Calculated properties

- Fe2AsPTe2 (P-1, #2): HSE06 avg. distance from As to its 3 NNs 2.312 Å